Simulation summary

With r2SCAN, we obtain for tetragonal Pt4Ni3Cr (I4/mmm, No. 139) a saturation magnetization of 0.023 T and a spin polarisation P(E_F) of -54 %.
Calculations on trigonal SnCrLiF6 (P312, No. 149) with r²SCAN+U yield a saturation magnetization of 0.29 T.
Calculations on monoclinic PtBa4SBr2 (P2/m, No. 10) with r²SCAN+rVV10 yield a saturation magnetization of 0.067 T and a spin polarisation P(E_F) of 44 %.
With r2SCAN, we obtain for MnNi5Ge (P4/mmm) a saturation magnetization of 0.71 T and a spin polarisation P(E_F) of -35 %.
With r2SCAN, we obtain for tetragonal GaY3 (I-4, No. 82) a saturation magnetization of 0.21 T and a spin polarisation P(E_F) of 37 %.
With r²SCAN+rVV10, we obtain for rhombohedral C18H12Br5Fe2N6S6 (R3, No. 146) a saturation magnetization of 0.080 T.
With r2SCAN, we obtain for rhombohedral IrBa3K3O8 (R-3m, No. 166) a saturation magnetization of 0.078 T and a spin polarisation P(E_F) of 99 %.
With r2SCAN, we obtain for rhombohedral Co12GdB6 (R-3m, No. 166) a saturation magnetization of 0.16 T and a spin polarisation P(E_F) of -30 %. As measured, it has a saturation moment per atom of 0.0884 μB (17 K, at 10 T).
With r2SCAN, we obtain for rhombohedral Y6Sr13F43 (R3, No. 146) a saturation magnetization of 0.013 T.
With r2SCAN, we obtain for tetragonal PtNiCo2 (P4/mmm, No. 123) a saturation magnetization of 1.24 T and a spin polarisation P(E_F) of -56 %.
Calculations on monoclinic Th3Ce3O11 (Pm, No. 6) with r²SCAN+U yield a saturation magnetization of 0.090 T and a spin polarisation P(E_F) of 100 %.
With r²SCAN+U, we obtain for monoclinic VEuLiF6 (C2/c, No. 15) a saturation magnetization of 0.88 T and a spin polarisation P(E_F) of 100 %.
Calculations on Ni4FeS4 (I-42m) with r2SCAN yield a saturation magnetization of 0.008 T and a spin polarisation P(E_F) of 68 %.
Calculations on cubic HgCu3Rb4F12 (Im-3m, No. 229) with r2SCAN yield a saturation magnetization of 0.12 T and a spin polarisation P(E_F) of -100 %.
With r²SCAN+rVV10, we obtain for SrAgMnTe3 (P21/m) a saturation magnetization of 0.28 T and a spin polarisation P(E_F) of 92 %.
With r2SCAN, we obtain for hexagonal PtNi6Fe (P-6m2, No. 187) a saturation magnetization of 1.03 T and a spin polarisation P(E_F) of -74 %.